Task: estimate the optB88-vdW result for FeWO4Cl (P4/nmm) (remark: not the ground state).
Answer: largest spin moment on one atom 3.949 μB

Q: What does r²SCAN give for Re replacing Ga in hexagonal YGaO3 (P6_3cm, hexagonal) (1 of 6 replaced) (remark: doubtful)?
A: The largest spin moment on one atom is 2.063 μB.